Computed values

Calculations on triclinic La2FeTe4 [No. 2] with r2SCAN+rVV10 yield a calculated VBM–CBM gap of 0.0 eV. With DFT (r2SCAN), we obtain for hexagonal MgFe3Ni3P4 [No. 187] a mean atomic volume of 12 A^3/atom. With r2SCAN+U, we obtain for monoclinic Fe8Ti3O16 [No. 10] an E_form of -2.1 eV atom⁻¹. With r2SCAN+U+rVV10, we obtain for monoclinic FeScSb2O6 [No. 14] a total magnetic moment per atom of 0.0 μB/atom. With r2SCAN+rVV10, we obtain for triclinic LiAl(CO3)2·10H2O [No. 2] a shear modulus μ of 14 GPa and a Young's modulus E of 35 GPa. Calculations on hexagonal FeIn2AlO6 [No. 187] with hybrid DFT (HSE06) yield a total magnetic moment per atom of 0.0 μB/atom. Calculations on RhZn3Sb3 [P63/mmc] with r2SCAN+rVV10 yield a volumetric mass density of 7.71 g/cm^3, an energy relative to the most stable decomposition products of 148 meV/atom, an E_coh of 2.87 eV atom⁻¹ and a total density of states (TDOS) at E_F of 0.38 per eV per atom. With r2SCAN+U+rVV10, we obtain for monoclinic CoWO3(SeO4) [No. 4] a largest atomic magnetic moment of 2.59 μB, a saturation magnetisation μ_0M_s of 0.00 T and an energy of the lowest non-ferromagnetic order relative to the ferromagnetic state of -9 meV per magnetic atom. Calculations on ilmenite-type LiAsO3 [R-3] with DFT (r2SCAN) yield a total magnetic moment per atom of 0.0 μB/atom. With r2SCAN+U, we obtain for monoclinic Cs4Li2Cu5AlF24 [No. 10] a volumetric mass density of 4.35 g/cm^3 and an energy relative to the most stable decomposition products of 1 meV/atom. Calculations on VSnAs2 [P21] with r2SCAN+rVV10 yield a mean atomic volume of 21 A^3/atom. With DFT (r2SCAN), we obtain for orthorhombic Ca2NiSi3 (010) [No. 69] (spin-unpolarized) a surface energy of 1.2 J/m^2. Calculations on orthorhombic ZnVN2 [No. 33] with DFT (r2SCAN) yield a largest atomic magnetic moment of 0.84 μB, a saturation magnetisation μ_0M_s of 0.25 T, a magnitude of the spin polarisation P at the Fermi energy of 100 % and an energy of the lowest non-ferromagnetic order relative to the ferromagnetic state of 53 meV per magnetic atom. With r2SCAN+rVV10, we obtain for orthorhombic FeRuP3 [No. 62] a largest atomic magnetic moment of 0.89 μB, a saturation magnetisation μ_0M_s of 0.00 T, a magnitude of the spin polarisation P at the Fermi energy of 0.00 % and an energy of the lowest non-ferromagnetic order relative to the ferromagnetic state of -29 meV per magnetic atom. Calculations on LaMoN3 [R-3] with DFT (r2SCAN) yield an E_form of -0.9 eV atom⁻¹. With r2SCAN+U, we obtain for monoclinic NiIn2GeO6 [No. 14] a calculated minimum direct band gap of 2.02 eV. With DFT (r2SCAN), we obtain for monoclinic Rb5ZnGeBr3 [No. 11] an E_form of -1.2 eV atom⁻¹. Calculations on monoclinic MgPd3Au [No. 15] with DFT (r2SCAN) yield a total magnetic moment per atom of 0.0 μB/atom. With DFT-PBEsol, we obtain for orthorhombic Nb2Fe [No. 47] an E_form of 0.0 eV atom⁻¹. With r2SCAN+rVV10, we obtain for cubic Li5Hg4PbSb3 [No. 215] an E_form of -0.3 eV atom⁻¹. With r2SCAN+rVV10, we obtain for rhombohedral Fe2AlSb [No. 166] an E_form of -0.1 eV atom⁻¹. With DFT (r2SCAN), we obtain for trigonal YZnON (01-11) [No. 156] (remark: may be polar) a surface energy of 1.3 J/m^2. With DFT (r2SCAN), we obtain for monoclinic Cd3InCr8AsS15 [No. 6] a shear modulus μ of 35 GPa and a Young's modulus E of 92 GPa. Calculations on B5O3N3 [Ama2] with hybrid DFT (HSE06) yield a calculated VBM–CBM gap of 5.8 eV. With r2SCAN+rVV10, we obtain for CdGa6GeAs8 [Imm2] a volumetric mass density of 5.37 g/cm^3, an energy relative to the most stable decomposition products of 39 meV/atom, an E_coh of 3.32 eV atom⁻¹ and a total density of states (TDOS) at E_F of 0.02 per eV per atom. With r2SCAN+rVV10, we obtain for orthorhombic Mo2Sb3P2 [No. 25] a volumetric mass density of 6.90 g/cm^3, an energy relative to the most stable decomposition products of 112 meV/atom, an E_coh of 4.23 eV atom⁻¹ and a total density of states (TDOS) at E_F of 0.48 per eV per atom. With DFT (r2SCAN), we obtain for cubic Zr3Fe2CoO [No. 227] a mean atomic volume of 15 A^3/atom. Calculations on orthorhombic LaFe2SbO6 [No. 36] with r2SCAN+U yield an E_form of -2.1 eV atom⁻¹. Calculations on cubic LiMn2H4 [No. 227] with DFT (r2SCAN) yield a largest atomic magnetic moment of 2.22 μB, a saturation magnetisation μ_0M_s of 1.14 T, a magnitude of the spin polarisation P at the Fermi energy of 5 % and an energy of the lowest non-ferromagnetic order relative to the ferromagnetic state of 29 meV per magnetic atom. Calculations on orthorhombic Ti3CrGe8 [No. 21] with DFT-PBEsol yield a calculated VBM–CBM gap of 0.0 eV. With r2SCAN+rVV10, we obtain for Y2TaPdS6 [Pnma] a total magnetic moment per atom of 0.0 μB/atom. With DFT (r2SCAN), we obtain for SrCa4Si2 [I4/mmm] an E_form of -0.4 eV atom⁻¹.